WOCl4 [I4] was studied in LAK, where its theoretical E_g^dir equals 2.45 eV.
Within HSE06 with spin-orbit coupling, tetragonal PTO (on the r2SCAN structure) is found to have a theoretical E_g^dir of 3.71 eV.